DFT results

zinc-blende Si0.5Ge0.5, gold-for-silicon substitution, an ordered alloy, charge 0, spin 1/2, about Cs symmetry, nucleus: Si with 4 Ge at 2.38 to 2.41 Å, 2.38 Å from the atom with the most spin, mean of 2 alike by r²SCAN on HSE06 geometries (remark: not the lowest state that a search found; the ground state is unsure; sensitive to the k-mesh) => net spin on the atom (in its Voronoi cell) 0.036 electrons
beta-Si3N4 in P63/m, Os on Si's site, charge +1, spin 1/2, about Cs symmetry, nucleus: Si with 4 N at 1.71 to 1.75 Å, 3.06 Å from the atom with the most spin, mean of 2 alike by r²SCAN on HSE06 geometries => net spin on the atom (in its Voronoi cell) 0.004 electrons
A-type La2O3, hydrogen–vacancy defect pair (H_i–v_O), charge -3, spin 1, on the O site with 4 La at a mean 2.39 Å, about C3v symmetry, nucleus: La with 7 O at 2.36 to 2.87 Å and 1 H at 2.38 Å, 3.76 Å from the atom with the most spin by HSE06 (remark: not fully relaxed) => net spin on the atom (in its Voronoi cell) 0.001 electrons
4H-SiC, fluorine–carbon defect pair (F_C–C_Si), 4H polytype, charge +2, spin 1/2, on the hexagonal site of Si and the quasi-cubic site of C, about Cs symmetry, nucleus: Si with 4 C at 1.88 to 1.93 Å, 3.03 Å from the atom with the most spin, mean of 2 alike by HSE06 => net spin on the atom (in its Voronoi cell) 0.017 electrons, net s spin on the atom (in its PAW sphere) 0.003 electrons, net p spin on the atom (in its PAW sphere) 0.004 electrons, net d spin on the atom (in its PAW sphere) 0.002 electrons
HfSiO4 in I4_1/amd, tetragonal, manganese-for-hafnium substitution, charge +1, spin 2, about Cs symmetry, nucleus: Si with 4 O at 1.59 to 1.64 Å, 2.64 Å from the atom with the most spin by PBEsol on HSE06 geometries (remark: the ground state is unsure) => net spin on the atom (in its Voronoi cell) 0.004 electrons
rutile GeO2 in P4_2/mnm, tetragonal, silicon–arsenic defect pair (Si_Ge–As_Ge), charge 0, spin 1/2, about C2v symmetry, nucleus: Si with 6 O at 1.78 to 1.86 Å, part of the defect, 2.86 Å from the atom with the most spin by HSE06 (remark: this charge is never the stable one) => net spin on the atom (in its Voronoi cell) 0.005 electrons, net s spin on the atom (in its PAW sphere) 0.002 electrons, net p spin on the atom (in its PAW sphere) -0.001 electrons, net d spin on the atom (in its PAW sphere) 0.003 electrons
HfO2 in Pca21, La on Hf's site next to Ta on Hf's site, charge -3, spin 1/2, about C1 symmetry, nucleus: Ta with 6 O at 2.00 to 2.39 Å and 1 Hf at 2.93 Å, part of the defect and with the most spin by DD-PBE0 on HSE06 geometries (remark: the electron may be partly the host's own) => net spin on the atom (in its Voronoi cell) 0.555 electrons
monoclinic ZrO2 in P21/c, C on O's site next to Nb on Zr's site, charge 0, spin 1/2, on the O site with 4 Zr at a mean 2.21 Å, about C1 symmetry, nucleus: Zr with 6 O at 2.04 to 2.32 Å and 1 C at 2.27 Å, 2.27 Å from the atom with the most spin by PBEsol on HSE06 geometries (remark: this charge is never the stable one) => net spin on the atom (in its Voronoi cell) 0.028 electrons
wurtzite AlN, hydrogen–titanium defect pair (H_i–Ti_Al), charge -2, spin 1, about Cs symmetry, nucleus: Ti with 1 H at 1.76 Å and 4 N at 2.11 to 2.19 Å, part of the defect and with the most spin by HSE06 => net spin on the atom (in its Voronoi cell) 1.512 electrons, net s spin on the atom (in its PAW sphere) 0.011 electrons, net p spin on the atom (in its PAW sphere) 0.014 electrons, net d spin on the atom (in its PAW sphere) 1.431 electrons
cubic Y2O3 in Ia-3, cubic, calcium–aluminum defect pair (Ca_Y–Al_Y), charge 0, spin 1/2, on the Y site with 6 O at a mean 2.28 Å and the Y site with 6 O at a mean 2.28 Å, about C1 symmetry, nucleus: Y with 6 O at 2.22 to 2.40 Å, 2.22 Å from the atom with the most spin by HSE06 (remark: a lower, rearranged state exists) => net spin on the atom (in its Voronoi cell) -0.014 electrons, net s spin on the atom (in its PAW sphere) -0.002 electrons, net p spin on the atom (in its PAW sphere) -0.008 electrons, net d spin on the atom (in its PAW sphere) -0.016 electrons
C in Fd-3m, Zr on C's site, charge -1, spin 1/2, about D2d symmetry, nucleus: C with 4 C at 1.48 to 1.57 Å, 2.61 Å from the atom with the most spin, mean of 8 alike by r²SCAN on HSE06 geometries => net spin on the atom (in its Voronoi cell) 0.016 electrons
zinc-blende GaP in F-43m, cubic, cadmium–cadmium defect pair (Cd_Ga–Cd_Ga), charge -1, spin 1/2, about C2v symmetry, nucleus: Cd with 4 P at 2.48 to 2.52 Å, part of the defect, 2.52 Å from the atom with the most spin, mean of 2 alike by PBEsol on HSE06 geometries => net spin on the atom (in its Voronoi cell) 0.035 electrons